{"compound": "CoGa2", "space_group": "P4/mmm", "method": "GGA-PBEsol", "bulk elastic modulus [GPa]": 130}
{"compound": "CNNbTa", "space_group": "#123", "system": "+2.4% biaxial strain in the (100) plane, other dimensions held", "method": "LAK", "D(E) averaged from about 0.2 eV below to about 0.2 eV above E_F [states/eV per atom]": 0.399, "average electron speed at the Fermi level [10⁵ m/s]": 8.452}
{"compound": "BaCaHf₂O₆", "space_group": "#38", "method": "r²SCAN", "remark": "doubtful: two programs disagree under PBEsol", "formation enthalpy [eV atom⁻¹]": -3.58}
{"compound": "Ge₂PbSn", "space_group": "#115", "system": "-3% uniaxial strain along [001]", "method": "GGA-PBEsol", "average volume per atom [Å³/atom]": 29.6}